Simulation summary

non-crystalline InGaZnO<sub>4</sub>, In atom (bonded to 5 O; 3.89 Å from the defect) at an O vacancy holding one H (charge -1; as H on metal; the missing O was bonded to 1 In, 2 Ga and 1 Zn; nearest metals Ga at 1.8 Å, Ga at 2.1 Å, In at 2.3 Å, Zn at 2.4 Å and In at 3.7 Å) by HSE06 on r2SCAN geometries (remark: such values missed their lab check, which had only other elements; a learned potential made the glass; metals trap two of the electrons, and in HSE06 such forms are almost never as stable as charge +1) → ¹¹⁵In nuclear quadrupole coupling constant (C_Q) -322 MHz
clean silicon (100) surface with buckled dimers in a p(2×2) arrangement, etch step SOCl2(g) → Cl (on 1 Si) + SOCl (on 1 Si) (SOCl2 breaking its S-Cl bond), in-plane cell area of 1.18 nm² by HSE06-D3(BJ)//r2SCAN+rVV10 (remark: not checked against measurements) → pre-reaction adsorption energy (negative = favorable) -1.35 eV, reaction energy from separated reactants to product at the most favorable site found -3.40 eV
freestanding HfO<sub>2</sub> membrane with (001) faces and 4 cation layers, derived from the polar oIII polymorph (Pca2_1), polar along c, 2 O removed from each face per 26 Å² cell and 2 F added per O removed, polarity labels refer to the as-cut slab by r2SCAN+rVV10 (remark: not checked against measurements; the film left that phase as it relaxed, and what it became depends on the search; the k-mesh can miss a band edge) → ionization potential of the positively poled surface 7.78 eV, ionisation potential at the negatively polarised face 7.77 eV, EA of the positively polarized surface 2.85 eV, electron affinity of the negative polar surface 2.84 eV, theoretical energy gap (counting any surface states) 4.93 eV
reaction iPr-dad* → CH3CH(CH3)NCHCNCH(CH3)CH3* + H* on Si-terminated CoSi2(111), iPr-dad: 1,4-diisopropyl-1,4-diazabutadiene by rev-vdW-DF2 (remark: this method missed its lab check; the barrier may be too low, as DFT didn't follow the whole path) → reaction barrier measured from the adsorbed reactant 0.59 eV, apparent activation energy relative to the gas-phase reactant -1.96 eV
hexagonal GaN, P–H complex (P<sub>N</sub>–H<sub>i</sub>), charge 0, spin 1/2, about Cs symmetry, nucleus: Ga with 3 N at 1.93 to 1.94 Å and 1 P at 2.27 Å, 3.95 Å from the atom with the most spin by PBEsol on HSE06 geometries (remark: this charge is never the stable one) → e²qQ/h for ⁶⁹Ga 12.9 MHz, atomic spin population (Voronoi partitioning) 0.122 electrons
MoSi<sub>2</sub>, step running along the [001] direction on the (110) facet, C11b structure, unreconstructed, one layer high, from the vicinal (530) surface with terraces 9.0 Å wide by r2SCAN+rVV10 on rescaled PBEsol geometries (remark: such dipoles came out smaller than the few measured ones) → step dipole per period along the edge (positive values lower the work function) -0.739 D
clean (0001) surface of ruthenium, reaction [C6H13S]* + HfCp(NMe2)3 → NMe2* + [C6H13S]Hf(C5H5)(NMe2)2 (HfCp(NMe2)3 = (cyclopentadienyl)tris(dimethylamido)hafnium) at a full inhibitor layer of hexanethiol (bound by HexSH → C6H13S* + ½ H2; 5.7 per nm²), A = 1.57 nm², P = 10 Pa by transition-state theory on rev-vdW-DF2//r2SCAN+rVV10 (remark: not checked against measurements; from a constrained structure, not a true saddle; the final products' energy is unknown; with estimated vibrations) → log10 of the net turnover frequency in s⁻¹ at 150 °C, neglecting competing reactions -119.6, log10 of the net turnover frequency in s⁻¹ at 250 °C, neglecting competing reactions -98.1, log10 of the net turnover frequency in s⁻¹ at 350 °C, neglecting competing reactions -83.4
a-InGaZnO (In:Ga:Zn = 1:3:6), Zn atom (bonded to 4 O; 2.97 Å from the defect) at interstitial H (charge -1; as H on metal; nearest metals Zn at 1.6 Å, Zn at 1.7 Å, Zn at 2.7 Å, Zn at 3.0 Å and Zn at 3.0 Å) by HSE06 on r2SCAN geometries (remark: such values missed their lab check; a learned potential made the glass; usually not the lowest form at this charge) → ⁶⁷Zn quadrupole coupling C_Q (eQV_zz/h) 33.4 MHz
solid CoCl<sub>2</sub> in R-3m, etch reaction CoCl2(s) + 2 HBr(g) → CoBr2(g) + 2 HCl(g) by r2SCAN+rVV10 → ΔE<sub>overall</sub> per atom removed 2.03 eV
alpha-As2Te3 in C2/m, In on As's site, on the 4i site with 6 Te neighbours at a mean 2.87 Å by DD-RSH-CAM → nearest-neighbour distance d<sub>NN</sub> of In (neighbour: Te), charge 0 2.88 Å, distance of the In atom from the lattice site, charge 0 0.21 Å
the gas-phase dissociative ionization e⁻ + (CF3)2CHOH → CF3CHCF3 + OH⁺ + 2 e⁻, parent molecule: hexafluoroisopropanol by B2GP-PLYP-D3(BJ)//ωB97X-D3(BJ) (remark: this method's mean absolute error is over its lab check's limit) → 0 K thermochemical limit for the reaction 16.89 eV
NH<sub>2</sub>⁻ + Ru DEA channel of gaseous Ru(NH<sub>2</sub>) by ωB97M-V//ωB97X-D3(BJ) (remark: not checked against measurements; an atom's spin-orbit lowering may be too small) → 0 K thermochemical limit for the reaction 2.15 eV
a-InGaZnO (In:Ga:Zn = 1:3:2), O atom (neighbours Ga at 1.83 Å (which has 3 O), Ga at 1.83 Å (4 O), In at 2.19 Å (5 O); 3.41 Å from the defect) at an O vacancy holding one H (charge 0; as H on metal; the missing O was bonded to 1 In and 2 Ga; nearest metals Ga at 1.6 Å, Ga at 1.9 Å, In at 2.5 Å, Zn at 3.3 Å and In at 3.5 Å) by HSE06 on r2SCAN geometries (remark: a learned potential made the glass; it may ionize in a larger cell; this form is never the stable one in HSE06) → s-orbital spin population in the atom's PAW sphere 0.005 electrons, p component of the local spin magnetization in the PAW sphere 0.048 electrons
a (001) superlattice of perovskite SrTiO3 and BaTiO3, 3 and 1 cation planes in turn, stress-free, space group Pc, pseudocubic axes a ≤ b by LDA (remark: the same calculation in r2SCAN+rVV10 missed its lab check; the cell is polar, so this may be a frozen ferroelectric's response; its symmetry isn't settled; omits the quantum motion that keeps real SrTiO3 non-polar) → soft-mode frequency ω<sub>s</sub> in the a direction 68 cm-1, soft phonon frequency for polarization along b 68 cm-1, frequency of the soft mode polarized along c 28 cm-1, fractional soft-mode contribution to ε<sub>ion</sub> along a 0.14, soft-mode fraction of the ionic dielectric constant along b 0.14, fraction of the c-axis ionic permittivity due to the soft mode 0.22
an isolated pair of neutral Mg atoms, lowest electronic state found, head-on collision, by centre-of-mass energy by scalar-relativistic r2SCAN (remark: not checked against measurements) → minimum approach distance at an energy of 1 eV 2.399 Å, minimum approach distance at an energy of 3 eV 2.007 Å, minimum approach distance at an energy of 10 eV 1.479 Å, minimum approach distance at an energy of 30 eV 1.080 Å, minimum approach distance at an energy of 100 eV 0.796 Å, minimum approach distance at an energy of 300 eV 0.572 Å
aqueous-phase Si-N cleavage by HF + H<sub>3</sub>PO<sub>4</sub> in Si(NH<sub>2</sub>)<sub>3</sub>-NHSiH<sub>3</sub> (SiN cluster model), 3 additional explicit water molecules, 1 M preassociated etchant, alternative associative pathway, not the lowest path found by ωB97M-V/SMD//B3LYP-D4 (remark: this method missed its lab check; the vibrations don't confirm a saddle; ωB97M-V's Si-N barriers are far below those from measured etch rates) → free energy of activation ΔG<sub>act</sub> (25 °C, max. rise from reactants or any prior minimum) 103.0 kJ mol⁻¹
unsupported (110) nanosheet comprising 12 cationic layers of c-ZrO<sub>2</sub> (Fm-3m), clean surface, symmetry-constrained by r2SCAN+rVV10 (remark: the same calculation in HSE06 missed its lab check; keeps its phase only while its symmetry is held; the k-mesh can miss a band edge) → depth of the bulk valence band maximum below the average of the two surface vacuum levels 5.62 eV
β-Si<sub>3</sub>N<sub>4</sub>, N vacancy, N sublattice position coordinated by 3 Si atoms, mean separation 1.73 Å, total spin magnetization 0 μB (charge state +1), 1 μB (charge state 0) by HSE (remark: the carrier changes its orbital on the way; such barriers missed their lab check, and real ones can be far lower) → Marcus barrier for conduction-band electron capture by the +1 charge state 0.77 eV, classical barrier to hole trapping by the defect in charge state 0, from configuration-coordinate curves 1.30 eV, Marcus barrier for hole capture in charge state 0 0.72 eV
gaseous InHCl, name: chlorohydridoindium by ωB97M-V//ωB97X-D3(BJ) → In 5p character of the added electron's orbital in the geometry-optimised anion 36 %, In 5s character of the added electron's orbital in the geometry-optimised anion 30 %, H 1s character of the added electron's orbital in the geometry-optimised anion 22 %, Cl 3p character of the added electron's orbital in the geometry-optimised anion 8 %, root-mean-square orbital radius r<sub>rms</sub> of the excess electron (relaxed anion) 2.1 Å
cyclic C(CF<sub>3</sub>)CHC(CF<sub>3</sub>)OSiO adsorbed on the Cu(111) surface by rev-vdW-DF2 (remark: this method missed its lab check) → ΔE<sub>f</sub> (references: HF(g), CH<sub>4</sub>(g), H<sub>2</sub>O(g), SiH<sub>4</sub>(g), H<sub>2</sub>(g)) 8.38 eV
4H-SiC(000-1) with bilayer-height steps and H termination away from the reaction site, reaction BH3(g) → BH2* + H* (dissociative adsorption; BH2 goes to the C atom and H to the Si atom) at an atom of a step's edge and the lower terrace's nearest (bare Si and bare C), surface supercell of 2.62 nm² by r2SCAN+rVV10 → zero-point energy correction to the reaction energy from the separated reactants to the product 0.16 eV
reaction SiN(CH3)2* + H* → HN(CH3)2* + Si* on Si-terminated TiSi(210) (axes b < c < a) by optB88-vdW//rev-vdW-DF2 (remark: the same calculation in rev-vdW-DF2 missed its lab check; the saddle is only one stage's, and another may be higher; DFT didn't follow the whole path) → barrier height from the separately adsorbed reactants 1.22 eV
the gas-phase reaction CoCp(C2H4)2 + NH3 → Co(NH2)(C2H4)2 + CpH by transition-state theory on ωB97M(2)//ωB97M-V (remark: not checked against measurements; far from the other functionals; the products need a change of spin; the barrier from the reactants' complex may be much higher) → log10 of the effective first-order rate constant in s⁻¹ for 100 Pa of coreactant at 200 °C -36.9, log10 of the effective first-order rate constant in s⁻¹ for 100 Pa of coreactant at 300 °C -29.8, log10 of the effective first-order rate constant in s⁻¹ for 100 Pa of coreactant at 400 °C -24.8
gaseous Ga(NMe2)2, name: bis(dimethylamido)gallium by CCSD(T)//ωB97X-D3(BJ) (remark: not checked against measurements) → vertical ionisation energy (VIE) 7.05 eV, ionization energy (adiabatic) 6.19 eV, electron affinity at the fixed neutral geometry 1.14 eV, electron affinity E(optimized neutral) − E(optimized anion) 1.65 eV, vertical electron detachment energy of the anion 2.01 eV
O vacancy with added N near the interface of monoclinic HfO2(001) on amorphous SiO2, d = 0.2 Å from interface 1 into m-HfO<sub>2</sub> by HISS (remark: one site in one model; includes a wider rearrangement of the stack; the same calculation in HSE06 missed its lab check) → E<sub>t</sub> − E<sub>V</sub> (+3/+2, m-HfO<sub>2</sub>) 1.76 eV, E<sub>t</sub> − E<sub>V</sub> (+2/+1, m-HfO<sub>2</sub>) 2.64 eV, E<sub>t</sub> − E<sub>V</sub> (+1/-1, m-HfO<sub>2</sub>) 3.14 eV
amorphous Ta<sub>2</sub>O<sub>5</sub> film surface with an areal OH density of 4.7/nm², reaction [C4H9S]* + Hf(NMe2)4 → NMe2* + [C4H9S]Hf(NMe2)3 (Hf(NMe2)4 = tetrakis(dimethylamido)hafnium) at a full inhibitor layer of butanethiol (bound by BuSH + OH* → C4H9S* + H2O; 3.1 per nm²), A = 1.27 nm², P = 10 Pa by transition-state theory on rev-vdW-DF2//r2SCAN+rVV10 (remark: not checked against measurements; no saddle was found; one patch of a glass that a learned potential made; the products lie above the transition state; the slab has a lower form; with estimated vibrations) → log10 γ (γ = reaction probability per collision) at 250 °C -0.3
low-k organosilicate glass (SiCOH) with a 1:1 CH3:Si ratio (Si<sub>22</sub>C<sub>22</sub>O<sub>33</sub>H<sub>66</sub> supercell), one Ar atom, guest in the most stable position of one cell, its centre 2.24 Å from the nearest atom of the empty glass, nearest guest–host pair Ar–H at 2.85 Å by r2SCAN+rVV10 (remark: not checked against measurements; the glass is a bond-switching model) → solution energy (relative to the free gas, negative if bound) -0.18 eV, zero-point energy (ZPE) contribution to the energy of solution 0.01 eV
the gas-phase silylation SiCl4 + SiH4 → SiH3SiCl3 + HCl by ωB97M-V//ωB97X-D3(BJ) (remark: not checked against measurements) → ΔH‡ (298 K, singlet path, vs. separated reactants) 272.6 kJ mol⁻¹
cubic CdS in F-43m, cubic, C in an interstitial position by HSE (remark: a lower state may be missing; a charge may not be stable; this method missed its lab check) → max. stable charge state q 4 e
diffusion of the Si vacancy along the (101) twin boundary in C54 TiSi2, a, b, c in order of increasing length by RPBE (remark: not checked against measurements) → migration activation energy E<sub>a</sub>,m parallel to [010] 1.41 eV, migration activation energy E<sub>a</sub>,m parallel to [-101] 0.75 eV, migration barrier along the easiest direction, referenced to bulk 0.35 eV, migration barrier in the easiest direction minus the bulk's, plus the segregation energy -0.94 eV
the gas-phase dissociative electron attachment e⁻ + CaF2 → CaF⁻ + F by B2GP-PLYP-D3(BJ)//ωB97X-D3(BJ) (remark: not checked against measurements) → 0 K thermochemical limit for the reaction 4.98 eV
sapphire (Al<sub>2</sub>O<sub>3</sub>), C in an interstitial position, charge 0, atom: O with 1 C at 1.31 Å and 2 Al at 1.78 to 2.20 Å, 1.3 Å from the defect by r²SCAN → net Bader charge on O in the ground state -1.37 e, defect-induced change in the Bader charge on oxygen 0.30 e